Computed values

amorphous SiO2 surface bearing 4.1 OH groups per nm², reaction O-[C6H15Si]* + Hf(NMe2)4 → O-Hf(NMe2)3* + [C6H15Si]NMe2 (Hf(NMe2)4 = tetrakis(dimethylamido)hafnium) at a full inhibitor layer of butyl(dimethylamino)dimethylsilane (bound by SiMe2(nBu)(NMe2) + H* → SiC6H15* + C2H7N; 2.1 per nm²), 1.45 nm² supercell, gas pressure 10 Pa / transition-state theory on optB88-vdW//r2SCAN+rVV10 (remark: not checked against measurements; from a constrained structure, not a true saddle; one patch of a glass that a learned potential made; the slab has a lower form; the true top may be higher; with estimated vibrations) / base-10 logarithm of the unimolecular rate constant from the adsorbed state in s⁻¹ at 250 °C -9.7
single O-for-Co substitution 0.1 Å under the mixed Co–Si termination of CoSi(100), structural relaxation displaces oxygen from the site / rev-vdW-DF2 (remark: this method missed its lab check on pure metals; the clean slab may be magnetic) / substitution energy with O referenced to gas-phase H2O minus H2 and Co to ferromagnetic bulk Co -0.20 eV
N substituting for O at the 180° domain wall on (010) in ferroelectric orthorhombic (Pca2_1) HfO2, with the tetragonal pattern kept and the polar layers in register, at -1% biaxial strain across the polar axis, charge -1, defect at (0.25, 0.25, 0.25) of the non-polar parent's cell, 4-fold O site, one defect per 53 Å² of wall, wall moving with oxygen staying in its cation tetrahedron / HSE06 on r2SCAN+rVV10 geometries (remark: not checked against measurements; uncorrected for its images' field, which can attract the wall) / activation energy for the domain wall to step through the defect (easier direction) 0.176 eV / Ea for the wall step through the defect, harder direction 0.416 eV / highest overall energy barrier for domain-wall motion past the defect in the easier direction 0.423 eV / overall DW propagation barrier across the defect site (harder direction) 0.428 eV
gaseous MoCp(CO)2⁺, triplet, cation of: dicarbonyl(cyclopentadienyl)molybdenum / r2SCAN-D4//ωB97X-D3(BJ) (remark: the singlet is spin-contaminated, so the true gap may differ much; a ground state's spin is unsure) / electronic energy difference (singlet minus triplet) 0.08 eV